Simulation summary

In on Si's site in SiB3 [Imma] (site 8h at 0 0.15 0.0, in the growth that favours it most) was studied in r2SCAN with HSE06 band edges, where its E<sub>form</sub> at the VBM (q = +1) equals 1.14 eV, its E<sub>form</sub> at the VBM (q = 0) equals 1.92 eV and its E<sub>form</sub> at the VBM (q = -1) equals 3.41 eV. The (20-1) surface of Mg2TaN3 [C2/c] (ending in Mg2TaN3 over Mg2TaN3) was studied in r2SCAN, where its calculated surface bandgap E<sub>g</sub> equals 2.00 eV. Mg<sub>Ga</sub> in bismuth gallium sulfide (Bi<sub>3</sub>GaS<sub>6</sub>) [Cmc2<sub>1</sub>] was studied in HSE06, where its (-/+) transition level above the valence band equals 0.99 eV and its (-/+) transition level below the conduction band equals 1.15 eV. O<sub>i</sub> in monoclinic lanthanum tantalate was studied in r2SCAN with HSE06 band edges (remark: further charges may be stable), where its number of unpaired spins in charge state +4 equals 2, its number of unpaired spins in charge state +2 equals 0.00, its number of unpaired spins in charge state +1 equals 1, its number of unpaired spins in charge state 0 equals 0.00 and its number of unpaired spins in charge state -2 equals 0.00.